First-principles data

According to DFT-PBEsol, O at an asymmetric GB (Σ75, 52.2°, (3 -4 0)/(2 -11 10)) in NiAl (CsCl prototype) (lowest-energy configuration from the search, coverage 3.25 nm⁻²) (remark: not checked against measurements; a lower structure may exist; may depend on the cell's size) has a mean segregation energy per solute atom (segregated state minus most stable site in bulk NiAl) of -2.48 eV.